Simulation summary

monoclinic Ti2SiGe [C2/m] by DFT (PBE) => shortest distance between two atoms 2.615 Å
Sc3InN4 [P21/m] by DFT (PBE) => shortest distance between two atoms 2.215 Å
monoclinic MnCu5 [P2/m] by DFT (PBE) => shortest distance between two atoms 2.566 Å
monoclinic TaNbRu2 [P2/m] by DFT (PBEsol) => shortest distance between two atoms 2.577 Å
monoclinic K5Cl3Br2 [C2/m] by DFT (r2SCAN) => shortest distance between two atoms 3.150 Å
monoclinic CoNi3Si4 [P21/m] by DFT (PBE) => shortest distance between two atoms 2.260 Å
(001) tetragonal Li4PH surface [I41/a], 15.1 Å thick layer by DFT (r2SCAN) (remark: doubtful) => shortest distance between two atoms 1.804 Å
monoclinic Ru2CuAl6 [C2/m] by DFT (r2SCAN) => shortest distance between two atoms 2.553 Å
monoclinic PtPdSi2 [P21/m] by DFT (PBEsol) => shortest distance between two atoms 2.421 Å
TiGeSi [C2/c] by DFT (PBE) => shortest distance between two atoms 2.578 Å
(001) simple cubic germanium surface, 16.3 Å thick layer by DFT (PBE) => shortest distance between two atoms 2.623 Å
monoclinic CaLaCu4Ge4 [C2/m] by DFT (PBE) => shortest distance between two atoms 2.455 Å
monoclinic Zr2Si3Ge [C2] by DFT (PBE) => shortest distance between two atoms 2.659 Å
monoclinic Pd2Ni5 [C2/m] by DFT (LDA) => shortest distance between two atoms 2.354 Å
monoclinic lead metagermanate [C2/m] by DFT (PBEsol) => shortest distance between two atoms 1.834 Å
MgCd3O4 [Cm] by DFT (PBE) => shortest distance between two atoms 2.003 Å